DFT results

We ran LDA on AsS2 [No. 205] and found that its DOS within ~0.4 eV of EF is 0.699 states/eV per atom. We ran r2SCAN on Ca2ZnNSb [No. 11] (+1% isotropic strain within the (100) plane) and found that its calculated direct gap Eg,dir is 1.143 eV. We ran PBEsol on Sr8NbRuO12 [No. 148] and found that its cell volume per atom is 14.8 A^3/atom. When LiH4PCO3 [No. 14] (-1.2% uniaxial strain parallel to [010]) is calculated with rVV10, the energy difference ΔE with respect to the unstrained lattice is 0.173 meV/atom and the uniaxial stress (tension positive) is -0.437 GPa. We ran BLYP on Nb3Ni4 [I4/mmm] and found that its DOS within ~0.2 eV of EF is 0.736 states/eV per atom. We ran r2SCAN on Co5AlCu [I4mm] (-0.8% biaxial strain in the (001) plane) and found that its DOS within ~0.2 eV of EF is 0.612 states/eV per atom, its spin polarisation in the vicinity of the Fermi level is -55.19 % and its highest spin magnetic moment among all atomic sites is 1.897 Bohr magnetons. We ran MS2 on TaNb2BiO10 [No. 8] (8 GPa) and found that its cell volume per atom is 12.6 A^3/atom. When TiTe3 [P4/mmm] is calculated with r2SCAN+SOC, the DOS within ~0.2 eV of EF is 0.587 states/eV per atom, the highest spin magnetic moment among all atomic sites is 1.642 Bohr magnetons and the largest magnitude of the atomic orbital moment μL is 0.004 Bohr magnetons. When Mg6CuGa2 [No. 189] is calculated with r2SCAN, the length of lattice vector a is 7.737 Å, the c is 3.286 Å, the crystal density is 3.401 g cm⁻³ and the nearest-neighbor distance averaged over all atoms is 2.783 Å. We ran HSE06 on Rb2LaBiS4 [No. 10] and found that its E_form is -1.44 eV atom⁻¹. We ran LDA+U on MgZnO2 [No. 156] (-1.5% uniaxial strain parallel to [11-20]) and found that its CBM effective mass is 0.28 mₑ. When TaW3Ni2 [No. 65] is calculated with MACE-MPA-0 (machine-learned potential) (remark: without LO-TO splitting), the highest-frequency Γ mode without LO–TO splitting is 187 cm-1. When Co2PtNi [Amm2] (-3% biaxial strain in the (100) plane) is calculated with PBEsol, the length of lattice vector a is 4.188 Å, the lattice parameter b is 4.993 Å, the c is 8.592 Å, the crystal density is 13.74 g cm⁻³, the nearest-neighbor distance averaged over all atoms is 2.429 Å and the minimum first-shell distance around Ni is 2.425 Å. We ran PBEsol on Ti3Ge [No. 223] and found that its compression modulus is 135 GPa. We ran PBEsol+DMFT on Ni3AuSn2Sb [Cm] and found that its max. long-lived d moment (PM state) is 0.065 Bohr magnetons, its max. instantaneous d moment is 0.968 Bohr magnetons and its quasiparticle mass renormalization is 1.216. When TaZrSTe3 [No. 156] is calculated with PBEsol, the DOS within ~0.2 eV of EF is 0.662 states/eV per atom. When C14H18Ag2Cl4N2 [No. 12] (+3% (001) biaxial strain, out-of-plane dimension fixed) is calculated with HSE06+D3, the nearest-neighbor distance averaged over all atoms is 1.304 Å, the minimum first-shell distance around N is 1.346 Å and the longest center-to-vertex distance in the N coordination polyhedron is 1.348 Å. We ran MGGAC on Fr2AgCl6 [No. 225] (1.5 GPa) and found that its DOS within ~0.2 eV of EF is 0.514 states/eV per atom. When CsHgAlP2 [No. 12] is calculated with HSEsol, the calculated direct gap Eg,dir is 1.226 eV. We ran r2SCAN on CsCdH3 [No. 221] and found that its crystal density is 5.180 g cm⁻³, its nearest-neighbor distance averaged over all atoms is 2.329 Å, its length of lattice vector a is 4.302 Å and its average nearest-neighbor distance at the 6-coordinate Cd site is 2.151 Å. When Sc4Co2PdZn [R-3m] (spins alternating (10-10) planes) is calculated with PBEsol, the calculated band-gap energy is 0.00 eV. We ran PET-OMAD-S (machine-learned potential) on Ba2Cu2PAs [No. 187] (-1.5% isotropic strain within the (10-10) plane) and found that its energy difference ΔE with respect to the unstrained lattice is 3.983 meV/atom and its avg. in-plane stress (+ = tension) is -1.814 GPa. We ran r2SCAN on Hf2VIn [No. 123] (+1% (001) biaxial strain, out-of-plane dimension fixed) and found that its reflectance (589 nm) is 48.07 %, its index of refraction n for 589 nm light is 4.044, its extinction coefficient at 589 nm is 2.389, its index of refraction n for 193 nm light is 1.128 and its extinction coefficient at 193 nm is 2.002. When MgZr3Pt2 [No. 123] is calculated with r2SCAN, the compression modulus is 127 GPa.